{"formula": "rhombohedral Ca2MgAl3", "sg": "R-3m, rhombohedral", "xc": "PET-MAD-S 1.6 (machine-learned potential)", "bulk modulus B [GPa]": 45}
{"formula": "orthorhombic ScNi5", "sg": "Cmmm, orthorhombic", "xc": "MACE-MPA-0 (machine-learned potential)", "bulk modulus B [GPa]": 152}